DFT results

1. amorphous HfO2 on amorphous SiO2, Si atom (bonded to 4 O at 1.57 to 1.62 Å; 5.8 Å into the amorphous SiO2 from the interface) in a stack: r²SCAN ΔSCF on HSE06 geometries (remark: atoms' shifts narrowly missed their lab check; one small model of the interface; the frozen core made Si's shifts 12% too large in test molecules) core-level Si 2p binding-energy shift (relative to the mean line inside the amorphous SiO2) -0.18 eV
2. vacancy on the Al sublattice at the Al/Lu-terminated (100) facet of L1_2-type Al₃Lu, non-reconstructed surface, lowest-γ termination: r2SCAN (remark: not checked against measurements; uses lower magnetic states in which it wasn't relaxed) Vineyard attempt frequency 110 THz, magnitude of the saddle's imaginary frequency 3.0 THz